{"compound": "Sr4Al2Ge2BiAs", "space_group": "Pm, monoclinic", "method": "LDA", "remark": "doubtful: it includes the strain energy of another functional's geometry", "energy of mixing from Sr2AlGeAs and Sr2AlGeBi in the P21/m structure [meV/atom]": 72.59}